Computed values

compound & space group & functional & bulk modulus B [GPa] \\
\hline
Ga6ScAlO12 & R-3 & MACE-MPA-0 (machine-learned potential) & 181 \\
Cd5 S4 Se2 Zn1 & Cm & GGA-PBEsol & 60 \\
Co2 Fe2 Ni3 Pt1 & Fmmm & EAM (force field) & 176 \\
Al3 Ga1 Mg2 O8 & R3̄m & MACE-MPA-0+D3(BJ) (machine-learned potential) & 189 \\
Mg1 Ni4 Sc1 & F4̄3m & GGA-PBEsol & 152 \\
B1 Ba2 H1 N2 & R3̄m & GGA-PBEsol & 33 \\
Cd1 Ga1 P1 Se1 & R3m & PET-MAD-S 1.6 (machine-learned potential) & 62 \\
TaTe4 & P4/mcc & GGA-PBEsol & 39 \\